{"compound": "BaCaPt", "space_group": "P4/nmm, #129", "system": "(001)-oriented surface", "method": "r2SCAN+rVV10", "E_vac − E_F [eV]": 2.65}
{"compound": "CsBa2PtAu2", "space_group": "Cmcm, #63", "method": "PBE", "volume [Å^3/atom]": 35.1}
{"compound": "Li2CdCl4", "space_group": "Imma", "method": "r2SCAN", "calculated bandgap energy [eV]": 4.39}
{"compound": "LiZn2GaO4", "space_group": "I-4, #82", "system": "(102)-oriented surface", "method": "band alignment in G0W0 (on r2SCAN's bands)", "IP (G0W0) [eV]": 7.94, "E_vac − E_CBM (G0W0, most stable face) [eV]": 3.71}
{"compound": "In4As2PSb under +0.6% strain", "method": "VASP (mBJ)", "log10 of the direct electron Auger coefficient C_n [cm⁶/s]": -26.80, "log10 of the direct hhe Auger coefficient [cm⁶/s]": -27.12, "min(ΔE_ΓX, ΔE_ΓL) [eV]": 0.820}
{"compound": "SmNi2As2", "space_group": "I4/mmm", "method": "r2SCAN", "volume [Å^3/atom]": 16.3}
{"compound": "La2ThTe3", "space_group": "I4/mmm, #139", "method": "r2SCAN+rVV10", "magnetic moment [μB/atom]": 0.00}
{"compound": "K2MoO4", "space_group": "Pnma, #62", "method": "r2SCAN", "mass per unit volume [g cm⁻³]": 3.01, "cohesive energy E_c [eV per atom]": 4.94, "lab value": "K2MoO4 (monoclinic, C2/m): density 3.105 g/cm³ (X-ray powder diffraction)"}